{"compound": "Mg6(NO3)(OH)7F4", "space_group": "P21", "method": "an optimally tuned hybrid", "theoretical electronic band gap [eV]": 7.56}